DFT results

crystal  space group  system  observed  theory  remark  result
Al1 Ga2 In1 P4  P3m1, trigonal  Tl_In center, substituted fraction x = 1/4  -  HSE  -  calculated largest energy gap near the Fermi level 1.732 eV; calculated E_LUMO − E_HOMO 1.732 eV
Al1 Ga2 Sb3  Pmm2, orthorhombic  -  -  r²SCAN+D3(BJ)-ATM  -  calculated largest energy gap near the Fermi level 0.743 eV; calculated E_LUMO − E_HOMO 0.743 eV
Al6 As4 P1 Sb1  Pm, monoclinic  V_Al⁰ center (next to 3 As and 1 Sb), cell size N_atoms = 24  -  HSE12  doubtful  calculated largest energy gap near the Fermi level 0.737 eV; net magnetic moment of the simulation cell (spin only) 0.996 μ_B; maximum site-projected spin moment 0.283 μ_B
Al2 As5 Ga3  Cm, monoclinic  In_Ga center (site 2 of 2), substituted fraction x = 1/9  Al0.40Ga0.60As (alloy, F-43m): band gap = 1.92 eV (film, 296 K, band-edge photoluminescence peak energy, composition by AES)  r²SCANh  -  calculated largest energy gap near the Fermi level 1.912 eV; calculated E_LUMO − E_HOMO 1.912 eV
Ga1 O5 Sc1 Sr2  Cm, monoclinic  Al_Ga center, substituted fraction x = 1/4  -  GW (G0W0 from r²SCAN)  -  calculated largest energy gap near the Fermi level 4.684 eV; calculated E_LUMO − E_HOMO 4.684 eV
triclinic CaGe₂O₅  -  Zn_Ge center (site 3 of 3), substituted fraction x = 1/8  -  HSE  doubtful  calculated largest energy gap near the Fermi level 1.856 eV; calculated E_LUMO − E_HOMO 1.856 eV; net magnetic moment of the simulation cell (spin only) 2 μ_B; maximum site-projected spin moment 0.547 μ_B
Zn2InAl3O8  R-3m  -  -  DD-PBE0  -  calculated largest energy gap near the Fermi level 5.703 eV; calculated E_LUMO − E_HOMO 5.703 eV
InAl3As3Sb  C2  neutral As-on-Al antisite (next to 2 As and 2 Sb), 48-atom cell  -  DD-RSH-CAM  -  calculated largest energy gap near the Fermi level 0.560 eV; calculated E_LUMO − E_HOMO 0.506 eV
ZnMoO4  P2/c  Sn substituting for Mo, 1 in 4  undoped ZnMoO4 (wolframite, P2/c): band gap = 3.22 eV  GGA-PBEsol  doubtful  calculated largest energy gap near the Fermi level 2.110 eV
Au3 O6 Sc1  P-1, triclinic  P_O center (site 2 of 3), 5.56% P doping  -  DSH  -  calculated largest energy gap near the Fermi level 2.028 eV; calculated E_LUMO − E_HOMO 2.028 eV; net magnetic moment of the simulation cell (spin only) 1 μ_B; maximum site-projected spin moment 0.417 μ_B
Pt2 S7 Sn2 Te1  Cm, monoclinic  Sn_Pt⁰ center, cell size N_atoms = 24  -  r²SCAN  -  calculated largest energy gap near the Fermi level 0.666 eV; calculated E_LUMO − E_HOMO 0.666 eV
Cd1 F6 Ni1 Rb2  Fm-3m, cubic  -  -  GGA-PBEsol  not the ground state  calculated largest energy gap near the Fermi level 1.134 eV; calculated E_LUMO − E_HOMO 1.134 eV